Calculated properties

Calculations on a neutral V vacancy (next to 1 Cr, 4 Mn and 9 V) in V4CrMn (P4/mmm) (24-atom cell) with HSE06 yield a density of states N(E) averaged over approximately EF ± 0.4 eV of 0.742 states/eV per atom.